Computed values

* F-terminated amorphous HfO2 (6.7 F nm⁻²), reaction HfCl4 → HfCl3* + Cl* at a full inhibitor layer of aniline (bound by aniline → aniline*; 3.3 per nm²), cell footprint 1.19 nm², gas pressure set to 10 Pa: transition-state theory on optB88-vdW//r2SCAN+rVV10 (remark: not checked against measurements; a surface atom is drawn up, over an unknown barrier; from a constrained structure, not a true saddle; one patch of a glass that a learned potential made; the product can fall back, so it assumes a further step that takes 1 s; the slab has a lower form; the true top may be higher; with estimated vibrations) log10 of the net rate per site in s⁻¹, ignoring competing reactions (150 °C) -7.3, log10 of the net rate per site in s⁻¹, ignoring competing reactions (250 °C) -8.5, log10 of the net rate per site in s⁻¹, ignoring competing reactions (350 °C) -9.4
* bare W(110) slab, reaction [C4H9S]* + WF6 → F* + [C4H9S]WF5* at a full inhibitor layer of butanethiol (bound by BuSH → C4H9S* + ½ H2; 6.1 per nm²), in-plane cell area 1.48 nm²: rev-vdW-DF2//r2SCAN+rVV10 (remark: not checked against measurements; a higher saddle may lie on the way; an inhibitor lifts off the surface, over an unknown barrier; includes a rearrangement of the surface; the top may be a constrained point on the way into the layer) transition-state energy (relative to the separated reactants) 1.32 eV
* bare Cu(111), reaction C4H7O2* + H2O → nPrCOOH + OH* at a full inhibitor layer of butanoic acid (bound by nPrCOOH → C4H7O2* + ½ H2; 6.1 per nm²), 1.48 nm² cell: rev-vdW-DF2//r2SCAN+rVV10 (remark: r2SCAN+rVV10 missed its lab check on layers' densities and losses; a higher saddle may lie on the way; a lower path may exist) transition-state energy (relative to the separated reactants) 0.51 eV
* bare Ru(0001), reaction C6H18NSi2* → CH2* + C5H16NSi2* at a full inhibitor layer of hexamethyldisilazane (bound by SiMe3(NHSiMe3) → Si2C6H18N* + ½ H2; 1.9 per nm²), 1.57 nm² cell: optB88-vdW//r2SCAN+rVV10 (remark: r2SCAN+rVV10 missed its lab check on layers' densities and losses; the products may lie far above their lowest places) reaction energy (to the adsorbed products) -0.18 eV
* bare (100) face of TiN, reaction [C6H6N]* + WOCl4 → Cl* + [C6H6N]WOCl3 at a full inhibitor layer of aniline (bound by aniline → C6H6N* + ½ H2; 4.5 per nm²), cell footprint 1.78 nm², gas pressure set to 10 Pa: transition-state theory on r2SCAN+rVV10 (remark: not checked against measurements; in the adsorbed product the ligand only bridges to the surface; other bonds change too; with estimated vibrations) Arrhenius activation energy of desorption of the gaseous product (400 °C) 0.95 eV, log10 of the prefactor of desorption of the gaseous product in s⁻¹ (400 °C) 19.7, log10 of the rate constant of desorption of the gaseous product in s⁻¹ (400 °C) 12.6
* a-SiO2 with a surface OH coverage of 4.1 per nm², reaction AlHMe2 → AlC2H6* + H* (AlHMe2 = hydridodimethylaluminium), cell footprint 1.45 nm², gas pressure set to 10 Pa: transition-state theory on optB88-vdW//r2SCAN+rVV10 (remark: r2SCAN+rVV10 missed its lab check on sticking probabilities; one patch of a glass that a learned potential made; the slab has a lower form; with estimated vibrations) log10 of the net rate per site in s⁻¹, ignoring competing reactions (150 °C) -0.3, log10 of the net rate per site in s⁻¹, ignoring competing reactions (250 °C) 0.1, log10 of the net rate per site in s⁻¹, ignoring competing reactions (350 °C) -0.1, log10 of the net rate per site in s⁻¹, ignoring competing reactions (450 °C) -0.3